At the PBEsol ΔSCF on r²SCAN+rVV10 geometries level, a surface O atom (bonded to H and Zr; accepting an H bond from N; 0.4 Å above the adsorbate-free surface's top heavy atom) beside intact adsorbed SiMe3(NHSiMe3) on hydroxylated monoclinic ZrO2(-111), with 4.5 bridging OH per nm² (coverage 0.75 per nm²) (remark: its lab check passed, but had no case like this; a bond of the surface opens) shows an O 1s binding energy (referenced to the vacuum level of the adsorbate-free surface, calibrated to one measured line) of 535.58 eV and a ΔE_B(O 1s) relative to the substrate line of 0.75 eV. According to B3LYP-D4/C-PCM, the aqueous cleavage of the Si-Cl bond of SiCl2(OH)-Cl by HF2⁻ (3 further explicit waters, etchant at 1 mol/L, associative path) (remark: this method missed its lab check) has a Gibbs free energy at 25 °C of the upper point relative to the lower point (points taken from the ωB97M-V barrier) of 40.5 kJ/mol. At the DFT-PBEsol level, anti-site disordering in tetragonal titanium trialuminide (space group I4/mmm, #139) (D022 structure, long-range order parameter 0.50, where 1 is ordered and 0 random) (remark: a cell changed shape, which a film might not allow) shows a typical spacing from one titanium atom to the closest other titanium atom of 2.83 angstrom, a typical shortest Ti–Al distance for each Ti atom of 2.73 angstrom and a typical spacing from one aluminum atom to the closest other aluminum atom of 2.76 angstrom. At the unimolecular rate theory on ωB97M(2)//PBE0-D3(BJ) level, gaseous AlBr (10 Pa in 100 Pa of N2) (remark: the same calculation in ωB97M-V missed its lab check on main-group rates) shows a log₁₀ k_uni,tot (s⁻¹), upper bound for one-step decomposition at T = 100 °C of -54.5, a log₁₀ k_uni,tot (s⁻¹), upper bound for one-step decomposition at T = 200 °C of -41.5, a log₁₀ k_uni,tot (s⁻¹), upper bound for one-step decomposition at T = 300 °C of -33.1 and a log₁₀ k_uni,tot (s⁻¹), upper bound for one-step decomposition at T = 400 °C of -27.2. At the scalar-relativistic r²SCAN level, a neutral Te atom interacting with a neutral Xe atom in vacuum (lowest electronic state found, relative to the separate atoms) (remark: not checked against measurements) shows an interaction energy ΔE_int at 0.35 Å of 10051.5 eV, an interaction energy ΔE_int at 0.4 Å of 7052.1 eV, an interaction energy ΔE_int at 0.45 Å of 5068.4 eV, an interaction energy ΔE_int at 0.5 Å of 3743.2 eV, an interaction energy ΔE_int at 0.6 Å of 2091.5 eV and an interaction energy ΔE_int at 0.7 Å of 1252.9 eV. At the vdW-DF2 level, HBr/c-TaN(100), clean surface, distorted (coverage 0.65 per nm², reacted: split into Br (on Ta) and H (on Ta), 1 Br-H bond opened) (remark: the thin slab distorts; the surface is metastable, as it has a lower form) shows a closest bonding distance of adsorbate Br to surface Ta of 2.62 angstrom. At the DFT-PBEsol level, the silicon adatom on the silicon-terminated (021) face of C49-phase ZrSi2 (top atoms shifted to the lowest form found in the cut's own cell) (remark: the same calculation in r2SCAN missed its lab check on pure metals' adatoms; uses lower magnetic states in which it wasn't relaxed) shows a migration energy barrier in the [100] direction of 0.31 eV, an effective diffusion barrier along [100], formation energy plus migration barrier, stoichiometric crystal at 300 °C of 0.52 eV and a ΔE_mig (∥ [100], relative to lowest metastable state on path) of 0.20 eV. At the rev-vdW-DF2 level, MoOF2 on the (110) surface of molybdenum precovered with 10.7 oxygen atoms per nm² (1.12 nm² cell) (remark: the layer rearranges into a higher form than its reference, and a lower one may exist; an adsorbed state may be short-lived; the layer has a lower arrangement that the search missed) shows a shortest Mo(adsorbate)–Mo(surface) bond length of 2.45 angstrom, a shortest interfacial F–Mo bond, adsorbate F to surface Mo of 2.21 angstrom, a shortest interfacial O–Mo bond, adsorbate O to surface Mo of 2.12 angstrom, a r_max(Mo–F), adsorbate-internal bonds of 1.99 angstrom and an intramolecular Mo–O bond length of the adsorbed species of 1.86 angstrom. At the RPBE on r²SCAN geometries level, Ti impurity in cubic ruthenium aluminide (space group Pm-3m, #221) (rich limits set by the pure elements or spontaneous vacancies, ignoring other compounds) (remark: the same calculation in r2SCAN missed its lab check; this route is in doubt) shows an equilibrium activation energy Q for diffusion via Ru vacancies in the Ru-rich limit, measured from its lowest-energy site of 5.40 eV, an equilibrium activation energy Q for diffusion via Al vacancies in the Ru-rich limit, measured from its lowest-energy site of 5.39 eV, an equilibrium activation energy Q for diffusion via Ru vacancies in the Al-rich limit, measured from its lowest-energy site of 2.25 eV and an equilibrium activation energy Q for diffusion via Al vacancies in the Al-rich limit, measured from its lowest-energy site of 7.31 eV. According to optB88-vdW//rev-vdW-DF2, Si2H6/TiSi(210) (Si termination, lattice parameters b < c < a) (remark: the same calculation in rev-vdW-DF2 missed its lab check; an adsorbate has partly split) has a binding energy to the surface (negative if bound) of -1.76 eV and a formation energy relative to SiH4(g) and H2(g) of -1.63 eV. At the PBE0-D3(BJ) on r²SCAN+rVV10 geometries level, the reaction Al-O + HF → Al-F + H-O of one molecule with one Al-O bond in HfAl2O5 in non-crystalline form (at one 1.74 Å bond picked as typical, with the attacked Al bonded to 4 O, and the leaving O to 3 Al at angles of 111° and 133° to the bond) (remark: a learned potential made the glass) shows a theoretical band gap at Γ of the host cell before the molecule is added of 6.43 eV. At the r²SCAN on r²SCAN+rVV10 geometries level, a Hf atom (in C6H16HfN2; bonded to 2 N, and to 2 O of the surface) of the adsorbed product of the step O-Hf(NEtMe)3* + H → O-Hf(NEtMe)2* + HNEtMe (earlier: Hf(NEtMe)4 binds at O-H and loses NEtMe as HNEtMe) on α-cristobalite SiO2(101) surface with 4.9 single silanol groups per nm² (coverage 0.61 per nm²) (remark: the product may have lower forms) shows a ground-state q_Bader(Hf) of 1.97 e, a Bader charge on Hf in the core-hole state, including the charge of the hole of 2.13 e, a ground-state local spin moment of Hf of 0.90 μB, a Hf local spin moment in the core-ionized state of 1.17 μB and a change in adsorbate Bader electron population from the ground state to the core-hole state (overestimates electron transfer) of 0.29. At the LAK on r²SCAN geometries level, a Zn atom (bonded to 4 O; 3.11 Å from the defect) at interstitial H (charge -1; as H on metal; nearest metals Zn at 1.7 Å, Zn at 1.8 Å, In at 2.8 Å, Zn at 2.9 Å and Zn at 3.1 Å) in amorphous In-Zn-O with In:Zn = 1:1 (remark: such values missed their lab check; a learned potential made the glass; usually not the lowest form at this charge) shows a QCC C_Q for Zn-67 of 24.7 MHz. At the ωB97M-V/SMD//B3LYP-D4 with no outer waters level, the aqueous conversion of [Bi(CH3N5)(OH)(H2O)5]²⁺ (distorted pentagonal bipyramidal, singlet, ligand bound by 1 ring N, protonated at ring N) to [Bi(CH3N5)(OH)(H2O)3]²⁺ (square pyramidal, singlet, ligand bound by 1 ring N, protonated at ring N) (balanced by liquid water; ligand, in any protonation state: 5-aminotetrazolate) (remark: not checked against measurements) shows a standard Gibbs free energy change at 25 °C of -7.7 kJ/mol. At the RPBE on r²SCAN+rVV10 geometries level, single Pt atom on freestanding 1H-MoS2 monolayer with an S divacancy formed by removing the top and bottom S atoms of one column (remark: the same calculation in r2SCAN+rVV10 missed its lab check) shows an E_bind at the most favourable binding site, free-atom reference, positive when bound of 4.32 eV, a transition-state energy for penetration relative to the free atom of -1.25 eV, an energy at the most stable site relative to an adatom on the pristine sheet of -2.18 eV and a transition-state energy for passing through the sheet, relative to an adatom on the pristine sheet of 0.89 eV. At the DFT (LDA) level, polar orthorhombic (Pca21) ZrO2 with La on 6.25% of the cation sites and Nb on 6.25% of the cation sites ((001) film at +2% biaxial strain, one quasi-random Zr28La2Nb2O64 cell, single domain, axis 1 the long one and 3 along the polarization as counted from fluorite) (remark: not checked against measurements) shows an elastic constant C11 of 268 GPa, an elastic constant C22 of 352 GPa, an elastic constant C33 of 321 GPa, an elastic constant C23 of 113 GPa, an elastic constant C13 of 84 GPa and an elastic constant C12 of 92 GPa. At the optB88-vdW//rev-vdW-DF2 level, CH3NH on the (110) surface of tungsten (remark: the same calculation in rev-vdW-DF2 missed its lab check) shows a formation energy referenced to gas-phase CH4, NH3 and H2 of -0.48 eV. According to RPBE//rev-vdW-DF2, breakdown of RhCl(CO) already adsorbed on rhodium (111) into RhCl* and CO* (remark: this method puts whole depositions too far uphill) has a reaction energy E_rxn, non-interacting separate adsorbates of 0.54 eV. At the harmonic transition-state theory on RPBE//rev-vdW-DF2 level, H loss from adsorbed SiHCl3 to give SiCl3* and H* on the Co/Si termination of CoSi(100) after preadsorption of 7.7 O atoms nm⁻² (1.17 nm² cell) (remark: the surface itself rearranges; the layer rearranges into a lower form than its reference; an adsorbed state may be short-lived; it may split as it lands; the layer has a lower arrangement that the search missed; counts from the reactant's rearranged layer; the barrier may be too low, as DFT didn't follow the whole path; the reactant is unbound in this method, so this means little) shows a decadic logarithm of the forward rate coefficient in s⁻¹ at 200 °C of 5.2, a decadic logarithm of the forward rate coefficient in s⁻¹ at 300 °C of 6.5 and a decadic logarithm of the forward rate coefficient in s⁻¹ at 400 °C of 7.3. According to transition-state theory on HSE06-D3(BJ)//r²SCAN+rVV10, the reaction O-H* + MoO2Cl2 → O-MoO2Cl* + HCl at a full inhibitor layer of (dimethylamino)trimethylsilane (bound by SiMe3(NMe2) + H* → SiC3H9* + C2H7N; 2.7 per nm²) on amorphous Al2O3 with 7.2 OH per nm² (1.11 nm² cell, gas at 10 Pa) (remark: not checked against measurements; one patch of a glass that a learned potential made; the slab has a lower form; with estimated vibrations) has an Arrhenius activation energy of the reaction from the adsorbed state at 400 °C of 0.86 eV, a log10 of the first-order rate constant for reaction of the adsorbed species, in s⁻¹, at 400 °C of 5.3, a log10 of the reverse rate constant in s⁻¹ at 400 °C of 12.2 and a lg of the reactive collision probability at the surface at 400 °C of -5.8. According to DFT-PBEsol, polar orthorhombic (Pca21) HfO2 with Y on 6.25% of the cation sites and compensating vacancies on 1.56% of the O sites ((001) film at +3% biaxial strain, one quasi-random Hf30Y2O63 cell, single domain, axis 1 the long one and 3 along the polarization as counted from fluorite) (remark: not checked against measurements) has an elastic constant C11 of 119 GPa, an elastic constant C22 of 320 GPa, an elastic constant C33 of 314 GPa, an elastic constant C23 of 89 GPa, an elastic constant C13 of 31 GPa and an elastic constant C12 of 16 GPa. According to ωB97M-V/SMD//B3LYP-D4, the aqueous cleavage of the Ga-O bond of [Ga(OH)3-OSi(OH)3]⁻ (a cluster model of a silicate of Ga) by HF with H3O⁺ (3 further explicit waters, etchant at 1 mol/L, its parts already together, a path on which the metal first binds the new group) (remark: this method missed its lab check; includes the metal's uptake of water; the metal may hold too few waters; forms with a further bridge, which can be much lower, were left out) has a ΔG_PC relative to isolated reactants (T = 25 °C) of -50.0 kJ/mol. At the HSE06 on r²SCAN+rVV10 geometries level, wurtzite AlN alloyed with Y at 41.7% of the cation sites (stress-free, one quasi-random Al28Y20N48 cell, uniform polarization reversal through the layered hexagonal structure) shows a theoretical E_g (at the transition state) of 2.40 eV. At the rev-vdW-DF2//r²SCAN+rVV10 level, the reaction CH3O3S* + H2 → MeSO3H + H* at a full inhibitor layer of methanesulfonic acid (bound by MeSO3H + NH2* → CH3SO3* + NH3; 3.4 per nm²) on amorphous Si3N4 with 4.3 NH2 and 4.3 NH per nm² (1.16 nm² cell) (remark: r2SCAN+rVV10 missed its lab check on layers' densities and losses; its edge-sharing tetrahedra may be unusually reactive; one patch of a glass that a learned potential made; the slab has a lower form) shows an E_a from the adsorbed state of 2.11 eV, a transition-state energy relative to the separated reactants of 2.04 eV, a ΔE, separated reactants → adsorbed products of 0.89 eV, an E(separated products) − E(separated reactants) of 1.49 eV and a reaction energy for desorption of the gaseous product of 0.60 eV. At the DFT-r2SCAN level, an In atom (bonded to 5 O; to 6 O without the defect; 3.63 Å from the defect) at interstitial H (charge -1; as H on metal; nearest metals In at 1.7 Å, In at 2.2 Å, Zn at 2.3 Å, Zn at 3.4 Å and In at 3.5 Å) in amorphous phase of In-Ga-Zn-O with 10:1:1 cation stoichiometry (remark: not checked against measurements; a learned potential made the glass; usually not the lowest form at this charge; includes a lasting rearrangement of the glass; without the cell's charged background, about 0.2 eV higher per unit of positive charge; with the core hole its sign may differ) shows an In 1s XPS binding energy shift (initial-state approximation) referenced to the mean of all In sites in the defect-free film of -0.13 eV and a ΔE_B(In 1s, initial state) with respect to the same site in the defect-free cell of -0.02 eV. At the DFT-r2SCAN level, an O atom (bonded to 3 In and 1 Zn; 2.93 Å from the defect) at interstitial H (charge +1; as a hydroxyl; nearest metals Zn at 2.4 Å, In at 2.7 Å, Ga at 2.8 Å, In at 2.8 Å and Zn at 3.0 Å) in amorphous phase of In-Ga-Zn-O with 5:1:3 cation stoichiometry (remark: not checked against measurements; a learned potential made the glass; without the cell's charged background, about 0.2 eV higher per unit of positive charge; with the core hole its sign may differ) shows an O 1s XPS binding energy shift (initial-state approximation) referenced to the mean of all O sites in the defect-free film of 0.55 eV and a ΔE_B(O 1s, initial state) with respect to the same site in the defect-free cell of 0.03 eV. According to HSE06-D3//r²SCAN+rVV10, GaMe3 adsorbed on bare Si(100), with buckled dimers (p(2×2)) (coverage 0.85 per nm², intact) (remark: the same calculation in r2SCAN+rVV10 missed its lab check; at best metastable, as a reacted form is lower in r2SCAN+rVV10) has a ΔE_ads (negative means binding) of -0.61 eV. At the PBE0-D3(BJ)/SMD//B3LYP-D4 with no outer waters level, the aqueous conversion of [LaF2(H2O)6]⁺ (dodecahedral, singlet) to [LaF2(H2O)4]⁺ (octahedral, singlet) (balanced by liquid water) (remark: not checked against measurements) shows a standard Gibbs free energy change at 25 °C of 0.8 kJ/mol. At the PBE0-D3(BJ)//ωB97X-D3(BJ) level, the gas-phase dissociation MoCpCl(CO)2 → MoCp(CO)2 + Cl (remark: not checked against measurements; a ground state's spin is unsure) shows a bond cleavage energy at 0 K of 3.90 eV. According to r²SCAN+rVV10, barium-doped HfO2 in the polar Pca2_1 phase, Ba on 3.12% of cation sites with compensating V_O on 1.56% of O sites (clamped to the polar phase's (001) plane at +1% biaxial strain, in its own lowest orientation, one quasi-random Hf31BaO63 cell) (remark: not checked against measurements) has an energy difference from the polar Pca2_1 film, E − E_film(Pca2_1) of -5.8 meV per formula unit. According to optB86b-vdW, a stack of MoSe2, WSe2 and WSe2 (bottom to top) in AbA CaC BcB stacking (sites lettered from the bottom, anions in capitals, strained to a common lattice) (remark: not checked against measurements) has an interlayer distance between the facing atomic planes of layers 1 and 2 from the bottom of 3.178 angstrom and an interlayer distance between the facing atomic planes of layers 2 and 3 from the bottom of 3.198 angstrom. At the ωB97M-V//ωB97X-D3(BJ) level, gaseous WO (name: tungsten monoxide) (remark: the singlet is spin-contaminated, so the true gap is probably about twice this; a ground state's spin is unsure) shows a singlet–triplet electronic energy gap (E_S − E_T) of 0.39 eV.